| Crystal | Symmetry | System | Theory | Atomic volume [Å³/atom] |
|---|---|---|---|---|
| Rb2PdF5 | P4/mmm, tetragonal | - | r2SCAN+rVV10 | 18.6 |
| BaSrAuGe3 | Fmmm, orthorhombic | - | r2SCAN | 26.6 |
| Mg8Hg3RuS12 | P1, triclinic | - | r2SCAN | 23.1 |
| ordered Hf0.5Zr0.5Se0.5S2.5 | Pm, monoclinic | - | optB86b-vdW | 21.1 |
| In4SiSb2Te | I-42m, tetragonal | - | r2SCAN+rVV10 | 33.1 |
| La4Pt3Te | P63/mmc, hexagonal | - | r2SCAN | 29.2 |
| KCoN | Pnma, orthorhombic | no spin | r2SCAN | 18.1 |
| Ni5O4(AsO4)2 | C2/m, monoclinic | - | r2SCAN | 10.5 |
| BaCaHgTe3 | Cmcm, orthorhombic | - | r2SCAN+rVV10 | 34.0 |
| NiSi2P3 | Imm2, orthorhombic | - | r2SCAN | 17.1 |
| Sr2N | R-3m, rhombohedral | - | rev-vdW-DF2 | 28.9 |
| double perovskite Sr2AlSbO6 | - | - | HSE06 | 11.7 |
| AgAl7W12O48 | P1, triclinic | no spin | r2SCAN | 15.3 |
| Ni3Ir2 | I4/mmm, tetragonal | - | r2SCAN | 12.1 |
| LaMgSi | I4/mmm, tetragonal | - | r2SCAN+rVV10 | 24.7 |
| Pb7CdSn24Te32 | R3m, rhombohedral | - | HSEsol | 31.5 |
| Li4Fe3GaO8 | R-3m | - | r2SCAN+U+rVV10 | 9.0 |
| Lu3Fe7Co2 | R-3m, rhombohedral | - | r2SCAN | 14.9 |
| La8Hf15Ir16Pt | P-4m2 | - | r2SCAN | 22.2 |
| MgHf2Ni9 | P4/mmm, tetragonal | - | r2SCAN | 12.2 |
| LaRhGe3 | I4mm, tetragonal | - | r2SCAN | 19.9 |
| ScTeSe | P-1 | - | r2SCAN+rVV10 | 25.7 |
| CuAl31O48 | R3, rhombohedral | - | r2SCAN | 8.5 |
| In2BiSe | I41/amd | - | r2SCAN+rVV10 | 27.4 |